cubic double perovskite Sr2MnMoO6: calculated and measured properties

Lattice constant a
- calculated, r2SCAN: 7.927 Å
- experiment: 8.006 Å (rock-salt-ordered double perovskite)
- experiment: 7.98 Å ((NH4)3FeF6 type)

Density
- calculated, r2SCAN+U: 5.41 g/cm³
- calculated, HSE06: 5.46 g/cm³
- calculated, r2SCAN: 5.628 g/cm³
- experiment: 5.516 g/cm³ ((NH4)3FeF6 type, X-ray density)